Computed values

| Formula | Symmetry | Functional | Result |
|---|---|---|---|
| CdLi2SSe2SiTe | Cm | HSE | computed band gap 2.54 eV |
| Bi12SnO20 | I23 | HSE | electron effective mass 0.62 electron masses |
| Nb2Zr2C3 | R3m | r²SCAN+rVV10+SOC | volume 13.5 Å³ per atom |
| CaRhSn | P4/nmm | PBEsol+DMFT | largest lasting moment of a d shell in the paramagnet 0.072 μB; largest instantaneous moment of a d shell 1.122 μB; mass enhancement of the quasiparticles 1.064 |